First-principles data

Task: estimate the r2SCAN meta-GGA result for SrPbS₂ in R3̄m.
Answer: shear modulus of elasticity 32 GPa and Young's modulus 81 GPa

Q: What does r²SCAN+rVV10 give for Lu3Si4 in Cmcm?
A: The shear modulus of elasticity is 67 GPa and the Young's modulus is 161 GPa.